DFT results

According to RPBE, As substituting for Si at the (103)[010] symmetric tilt grain boundary in C11b MoSi2 (one solute atom per 0.99 nm²) (remark: not checked against measurements) has a lowest segregation energy, referenced to a substitutional site in bulk MoSi2 (negative values favour segregation) of -0.10 eV.
According to r²SCAN, Mo substituting for Si at the coincidence interface of tetragonal MoSi2(110) with Ta-terminated WC-type TaN(0001) (substituting on the most open Si site, one antisite atom per 0.71 nm², matched at 4:9 surface cells, rotated by 0.1°, TaN strained by 2.8% and 2.5%) (remark: not checked against measurements; an idealized interface, with no sites tried inside the TaN) has a solute binding energy relative to a substitutional site in bulk MoSi2, negative if bound of -2.79 eV.
At the r²SCAN level, B-for-Si substitution at the CSL interface of tetragonal MoSi2(110) and TiN(111) (Ti-terminated) (on the most strongly compressed Si site, 0.71 nm²/solute, 4:9 matched surface cells, rotated 0.1°, TiN strained by 0.9%/0.6%) (remark: not checked against measurements; an idealized interface, with no sites tried inside the TiN) shows a solute binding energy relative to a substitutional site in bulk MoSi2, negative if bound of -0.96 eV.
At the r²SCAN level, Cl substituting for Mo at the coincidence interface of tetragonal MoSi2(110) with bcc Ta(110) (substituting on the most compressed Mo site, one solute atom per 1.06 nm², matched at 3:7 surface cells, rotated by 24.7°, Ta strained by 1.4% and -3.1%) (remark: not checked against measurements; an idealized interface, with no sites tried inside the Ta; a lower, rearranged form isn't counted) shows a solute binding energy relative to a substitutional site in bulk MoSi2, negative if bound of -0.33 eV.
At the r2SCAN+rVV10 level, S substituting for Mo at the coincidence interface of tetragonal MoSi2(110) with two sheets of graphene (one solute atom per 0.71 nm², matched at 4:13 surface cells, rotated by 13.9°, graphene strained by 2.1% and 1.8%) (remark: not checked against measurements; an idealized interface, with no sites tried inside the graphene; the solute relaxes over 1 Å off that site) shows a lowest segregation energy, referenced to a substitutional site in bulk MoSi2 (negative values favour segregation) of -4.79 eV.
According to PBEsol, As substituting for Si at the coincidence interface of tetragonal MoSi2(110) with β-Si3N4(0001) (one solute atom per 0.53 nm², matched at 3:1 surface cells, rotated by 29.9°, Si3N4 strained by 3.1% and 2.8%) (remark: not checked against measurements; an idealized interface, with no sites tried inside the Si3N4) has a lowest segregation energy, referenced to a substitutional site in bulk MoSi2 (negative values favour segregation) of -0.92 eV.
At the PBEsol level, S substituting for Mo at the coincidence interface of tetragonal MoSi2(110) with Ti(0001) (interfacial solute density of one atom per 0.71 nm², 4:9 surface cells in coincidence at 0.1°, titanium layer strained by 2.8% and 2.5%) (remark: not checked against measurements; an idealized interface, with no sites tried inside the Ti) shows a lowest segregation energy, referenced to a substitutional site in bulk MoSi2 (negative values favour segregation) of -4.18 eV.
According to r²SCAN, S substituting for Mo at the coincidence interface of tetragonal MoSi2(110) with Si-terminated 3C-SiC(111) (substituting for Mo 0.6 Å from the interface plane, one solute atom per 0.71 nm², matched at 4:9 surface cells, rotated by 0.1°, SiC strained by -2% and -2.3%) (remark: not checked against measurements; an idealized interface, with no sites tried inside the SiC; the solute relaxes over 1 Å off that site) has a solute binding energy relative to a substitutional site in bulk MoSi2, negative if bound of -3.17 eV.